First-principles data

compound  symmetry  case  method  remark  result
ordered Hf0.5Zr0.5O2  Pc  F-Al pair (F_O–Al_Hf), polar orthorhombic phase, Hf and Zr in alternate (001) planes, charge +1, spin 1/2, on the O site with 2 Hf and 1 Zr at a mean 2.11 Å, about C1 symmetry, nucleus: O with 1 Al at 1.96 Å, 1 Zr at 2.43 Å and 1 Hf at 2.46 Å, with the most spin  PBEsol on HSE06 geometries  a lower, rearranged state exists  isotropic ¹⁷O hyperfine constant A_iso -29.4 MHz; A_dip(¹⁷O) (A∥ = A_iso + 2A_dip) -99.4 MHz; ¹⁷O CQ -9.79 MHz; net unpaired spin inside the atomic Voronoi polyhedron 0.677 electrons
•N≡Ga3 center near the interface of Al2O3 on Al0.25Ga0.75N(0001)  -  1.0 Å into the Al0.25Ga0.75N from interface 2, the N face, (000-1), of Al0.25Ga0.75N against Al2O3, total charge 0, reaction: N-H → bare N + H on a nearby anion  r2SCAN meta-GGA  one path at one site in one model; only H's modes are counted; not checked against measurements  zero-point energy contribution to the forward reaction barrier for hydrogen (¹H) -0.154 eV; zero-point energy contribution to the forward reaction barrier for deuterium -0.109 eV; ΔZPE of the reverse barrier with hydrogen -0.133 eV; zero-point vibrational energy correction to the reverse activation barrier, deuterium isotope -0.094 eV; ΔZPE of reaction for H -0.021 eV; zero-point energy correction to the reaction energy, with deuterium -0.015 eV
β-Si3N4(0001) surface with 6.0 NH2/nm² and 6.0 NH/nm²  -  reaction Ga-N-H* + AlCl3 → Ga-N-AlCl2* + HCl (next cycle's ligand exchange; following N-H* + GaMe3 → N-GaMe2* + CH4 and then N-GaMe2* + NH3 → N-GaMe(NH2)* + CH4 and then N-GaMe(NH2)* + NH3 → N-Ga(NH2)2* + CH4; the grafted Ga is bonded to one N and one NH2 of the surface), 1.50 nm² cell  transition-state theory on rev-vdW-DF2//r2SCAN+rVV10  r2SCAN+rVV10 missed its lab check on barriers; a higher saddle may lie on the way; other bonds change too; the products lie above the transition state  common logarithm of the rate coefficient in s⁻¹ for reaction from the adsorbed state at T = 100 °C 7.7; common logarithm of the rate coefficient in s⁻¹ for reaction from the adsorbed state at T = 200 °C 8.9; common logarithm of the rate coefficient in s⁻¹ for reaction from the adsorbed state at T = 300 °C 9.7; common logarithm of the rate coefficient in s⁻¹ for reaction from the adsorbed state at T = 400 °C 10.2
Cl2 adsorbed on aminated monoclinic HfO2(001), with 3.8 bridging NH2 and 3.8 bridging OH per nm²  -  coverage 0.95 per nm², intact  r2SCAN+rVV10  the surface is metastable, as it has a lower form; at best metastable, as a reacted form is lower in r2SCAN+rVV10; a bond of the surface opens  Q_Bader(adsorbate), net -0.48 e; E_vac(after adsorption) − E_vac(before adsorption) 0.93 eV
bond-breaking attack by aqueous F⁻ on the Si–O bond of the Hf-silicate model cluster Si(OH)3–OHf(OH)3  -  3 further explicit waters, etchant at 1 mol/L, associative path  PBE0-D3(BJ)/SMD//B3LYP-D4  this method missed its lab check; includes the metal's uptake of water; the metal may hold too few waters; forms with a further bridge, which can be much lower, were left out  free energy of the Si–F bond-forming transition state TS1 relative to the isolated reactants at 25 °C 9.7 kJ/mol; free energy of intermediate 1 (adduct) at 25 °C with respect to the separated reactants 3.1 kJ/mol; TS2 free energy vs. free reactants (2 H transfers, 25 °C) 25.8 kJ/mol; Gibbs free energy of the second intermediate (adduct) relative to the separated reactants at 25 °C -0.2 kJ/mol; TS3 free energy vs. free reactants (Si-O bond rupture, 25 °C) 16.5 kJ/mol
2-atom Co cluster on H-passivated Si(111) with one H per surface Si atom  -  lowest form found, including any reaction with the surface  r2SCAN+rVV10  this method missed its lab check; an atom lies within the surface; the lowest form lies wholly beneath the top layer; it reacts with the surface, and a lower structure may well be missing  per-atom dissociation energy of the supported cluster into isolated adatoms 0.19 eV
Si-O bond-cleavage reaction of Si(C(CH3)3)(OH)2-OSiH3 with H3PO4 in aqueous medium (cluster model of low-k film or silane monolayer)  -  3 further explicit waters, etchant at 1 mol/L, associative path  B3LYP-D4/C-PCM  this method missed its lab check  free energy rise between the two structures that determine the ωB97M-V barrier (25 °C) 95.1 kJ/mol
elementary step SiHCl3* → SiCl3* + H* on the Si termination of NiSi2(111) at 8.7 nm⁻² Cl precoverage  -  1.15 nm² cell  optB88-vdW//rev-vdW-DF2  the same calculation in rev-vdW-DF2 missed its lab check on clean surfaces' barriers; the barrier may be too high, as the path starts above the reactants' lowest state; the surface itself rearranges; the layer rearranges into a higher form than its reference, and a lower one may exist; it binds differently on the clean surface  transition-state energy relative to that on the clean surface, both referenced to the gas phase 2.18 eV